Calculated properties

Compound & Space group & Functional & Remark & Result \\
\hline
C12H16Br2MnN8 & C2/c & r²SCAN+rVV10 & - & Weiss temperature θW -0.43 K \\
NbP2O7 & P21 & r2SCAN meta-GGA & - & net magnetization 0.083 T \\
Bi2In2Se5 & P-3m1 & r²SCAN+rVV10 & - & elastic modulus c11 80.6 GPa; elastic modulus c12 30.2 GPa; elastic modulus c13 27.8 GPa; elastic modulus c33 44.7 GPa; elastic modulus c44 18.6 GPa; elastic modulus c14 -6.5 GPa \\
Pt6In2BP & I4mm & r2SCAN meta-GGA & metallic, and in good metals electrons carry most of the heat & bulk/shear modulus ratio 3.16; P-wave velocity VP 3.67 km s⁻¹; transverse sound velocity 1.73 km s⁻¹; average sound velocity 1.95 km s⁻¹; Debye temp. 225 K; minimum lattice contribution to the thermal conductivity 0.60 W m⁻¹ K⁻¹ \\
Pb4Sb6S13 & C2/m & HSE06 hybrid DFT & - & calculated E_gap 1.46 eV \\
RhPdAs & P-62m & r2SCAN meta-GGA & - & average volume per atom 14.9 Å^3/atom \\
LaCu2O4 & C2/c & r2SCAN meta-GGA & - & energy separation to the next valence band of the same spin 0.71 eV \\
BiC3N3H6S6 & P-1 & HSE06 hybrid DFT & - & calculated E_gap 3.29 eV \\
Ca2GaSi & Amm2 & r2SCAN meta-GGA & - & Re εr at 633 nm wavelength 6.8; imaginary relative permittivity (2nk) at 633 nm 21 \\
Tm2MgGe2 & P4/mbm & r2SCAN meta-GGA & - & electric field gradient Vzz at Mg -0.33 ×10²¹ V/m²; ηQ(Mg) 0.00; magnitude of the Mg quadrupole coupling constant 1.60 MHz; highest pure quadrupole resonance frequency of magnesium 0.481 MHz; electric field gradient Vzz at Ge 9.85 ×10²¹ V/m²; ηQ(Ge) 0.76 \\
TiV5Au2 & P-4m2 & r2SCAN meta-GGA & - & largest magnetic moment from the spin density integrated over an atomic sphere 1.33 μB; average spin splitting within 1 eV below the valence band maximum 0.023 eV; average spin splitting in the lowest 1 eV of unoccupied states 0.054 eV; maximal spin polarization P of the charge current 12 %; energy of the most stable non-altermagnetic spin configuration with respect to the most stable altermagnetic one 13 meV per magnetic atom \\
Cu3ZnTe4 & P-43m & r2SCAN meta-GGA & - & dNN(Cu–Te) 2.57 Å; dNN(Zn–Te) 2.70 Å \\